| Formula | Space group | Case | Theory | Remark | Result |
|---|---|---|---|---|---|
| β-Si3N4 | - | defect pair of Mg replacing Si and Ti replacing Si, net spin 0 μB at charge 0 and 1 μB at charge -1, in a metastable form at charge -1 | r2SCAN | the spin is unsure; one vibration describes it poorly; the carrier changes its orbital on the way; the carrier moves to other atoms on the way, and a lower barrier may exist; from an extrapolated curve; such barriers missed their lab check, and real ones can be far lower | Marcus barrier for electron capture in charge state 0 0.05 eV |
| rhombohedral LaAlO3 | - | Fe replacing Al, net spin 5 μB at charge 0 and 4 μB at charge -1 | DD-r2SCAN | such barriers missed their lab check, and real ones can be far lower | Marcus barrier for electron capture in charge state 0 0.19 eV |
| zinc-blende CdTe | F-43m | Pd on Cd's site, net spin 3 μB at charge +1 and 2 μB at charge 0 | DD-r2SCAN | such barriers missed their lab check, and real ones can be far lower | Marcus barrier for electron capture in charge state +1 2.00 eV; Marcus barrier for hole capture in charge state 0 0.00 eV |
| alpha-quartz SiO2 | P3221, #154 | defect pair of Sn replacing Si and a vacant Si site, net spin 0 μB at charge 0 and 1 μB at charge -1 | r2SCAN | a lower electronic state was found; the same atoms are lower as another defect; the carrier changes its orbital on the way; one vibration describes it poorly; such barriers missed their lab check, and real ones can be far lower | Marcus barrier for electron capture in charge state 0 0.53 eV; classical hole capture barrier at charge -1 from the configuration coordinate diagram 0.03 eV; Marcus barrier for hole capture in charge state -1 0.02 eV |
| monoclinic Ga2O3 | - | defect pair of Ti replacing Ga and a vacant O site, on the Ga site with 6 O neighbours at a mean 2.00 Å and the O site with 4 Ga neighbours at a mean 2.01 Å, net spin 0 μB at charge +3 and 1 μB at charge +2 | HSE06 | one charge is never the lowest (negative U); the pair isn't bound at some charges; such barriers missed their lab check, and real ones can be far lower | Marcus barrier for electron capture in charge state +3 0.02 eV |
| rutile TiO2 | P42/mnm, #136 | vacant Ti site, net spin 1 μB at charge -1 and 0 μB at charge -2, in a metastable form at charge -2 | HISS | one charge is never the lowest (negative U); depends on the cell's size; the host also self-traps holes; such barriers missed their lab check, and real ones can be far lower | Marcus barrier for hole capture in charge state -2 0.03 eV |
| rock salt MgO | - | Zr replacing Mg, net spin 1 μB at charge +1 and 2 μB at charge 0 | HISS | the carrier changes its orbital on the way; such barriers missed their lab check, and real ones can be far lower | Marcus barrier for electron capture in charge state +1 0.00 eV |
| bixbyite In2O3 | - | Se replacing O, net spin 0 μB at charge +6 and 1 μB at charge +5 | r2SCAN | it has rearranged away from the named sites; one charge is never the lowest (negative U); an unsure charge correction; one vibration describes it poorly; the host also self-traps holes; from an extrapolated curve; such barriers missed their lab check, and real ones can be far lower | Marcus barrier for hole capture in charge state +5 0.45 eV |
| HfSiO4 | I41/amd, #141 | Si on the Hf site, net spin 0 μB at charge 0 and 1 μB at charge -1 | DD-r2SCAN | such barriers missed their lab check, and real ones can be far lower | Marcus barrier for electron capture in charge state 0 0.02 eV |
| tetragonal SrTiO3 | I4/mcm | Tc on Ti's site, net spin 3 μB at charge 0 and 2 μB at charge -1 | HSE06 | depends on the cell's size; may include a distortion of the host itself; from an extrapolated curve; such barriers missed their lab check, and real ones can be far lower | Marcus barrier for electron capture in charge state 0 0.12 eV |
| ZB InP | - | Ge replacing P, net spin 1 μB at charge 0 and 0 μB at charge -1 | DD-r2SCAN | from an extrapolated curve; such barriers missed their lab check, and real ones can be far lower | Marcus barrier for electron capture in charge state 0 1.53 eV; classical hole capture barrier at charge -1 from the configuration coordinate diagram 0.07 eV; Marcus barrier for hole capture in charge state -1 0.03 eV |
| 2H-WSe2 | P63/mmc, #194 | Re replacing W, net spin 0 μB at charge +1 and 1 μB at charge 0 | HSE06 | the carrier changes its orbital on the way; such barriers missed their lab check, and real ones can be far lower | Marcus barrier for electron capture in charge state +1 0.02 eV; classical hole capture barrier at charge 0 from the configuration coordinate diagram 0.69 eV; Marcus barrier for hole capture in charge state 0 0.75 eV |
| diamond cubic Si | - | defect pair of Pt on a lattice site and interstitial F, net spin 1 μB at charge 0 and 0 μB at charge -1, in a metastable form at charge 0 | HSE06 | such barriers missed their lab check, and real ones can be far lower | Marcus barrier for electron capture in charge state 0 0.45 eV; Marcus barrier for hole capture in charge state -1 0.25 eV |
| wurtzite GaN | P63mc, #186 | defect pair of Fe replacing Ga and a vacant Ga site, net spin 5 μB at charge -1 and 6 μB at charge -2 | HSE06 | may be a broken-symmetry spin state; the spin is unsure; the carrier's state changes on the way, so the curve is extrapolated; such barriers missed their lab check, and real ones can be far lower | Marcus barrier for electron capture in charge state -1 0.47 eV |
| 4H-SiC | P63mc | B on C's site next to a vacancy of Si, on the hexagonal site of Si and the quasi-cubic site of C, net spin 2 μB at charge -1 and 1 μB at charge -2 | DD-r2SCAN | the same atoms are lower as another defect; the carrier changes its orbital on the way; such barriers missed their lab check, and real ones can be far lower | Marcus barrier for electron capture in charge state -1 0.23 eV |
| cubic Y2O3 | Ia-3 | Sb on Y's site, on the Y site with 6 O neighbours at a mean 2.28 Å, net spin 0 μB at charge 0 and 1 μB at charge -1, in a metastable form at charge -1 | HSE06 | one charge is never the lowest (negative U); the carrier changes its orbital on the way; the host also self-traps holes; from an extrapolated curve; such barriers missed their lab check, and real ones can be far lower | Marcus barrier for hole capture in charge state -1 1.27 eV |
| m-ZrO2 | - | N replacing O, on the O site with 3 Zr neighbours at a mean 2.09 Å, net spin 1 μB at charge +2 and 0 μB at charge +1, in a metastable form at charge +1 | HISS | it has rearranged away from the named sites; one charge is never the lowest (negative U); the host also self-traps holes; such barriers missed their lab check, and real ones can be far lower | Marcus barrier for hole capture in charge state +1 0.25 eV |
| zinc blende GaAs | F-43m, #216 | defect pair of C replacing As and a vacant As site, net spin 1 μB at charge +1 and 0 μB at charge 0 | DD-r2SCAN | one charge is never the lowest (negative U); other motions may carry the capture; one vibration describes it poorly; from an extrapolated curve; such barriers missed their lab check, and real ones can be far lower | Marcus barrier for electron capture in charge state +1 0.11 eV |
| zinc-blende GaP | F-43m | As on Ga's site, net spin 0 μB at charge +2 and 1 μB at charge +1 | HSE06 | the same atoms are lower as another defect; such barriers missed their lab check, and real ones can be far lower | Marcus barrier for electron capture in charge state +2 1.55 eV; classical hole capture barrier at charge +1 from the configuration coordinate diagram 0.41 eV; Marcus barrier for hole capture in charge state +1 0.32 eV |
| C | Fd-3m | N on C's site, net spin 0 μB at charge +1 and 1 μB at charge 0 | DD-r2SCAN | other motions may carry the capture; the carrier changes its orbital on the way; such barriers missed their lab check, and real ones can be far lower | Marcus barrier for electron capture in charge state +1 0.11 eV; Marcus barrier for hole capture in charge state 0 0.75 eV |
| zinc blende BN | - | Ni replacing B, net spin 2 μB at charge +1 and 3 μB at charge 0 | HSE06 | the carrier changes its orbital on the way; such barriers missed their lab check, and real ones can be far lower | Marcus barrier for hole capture in charge state 0 0.02 eV |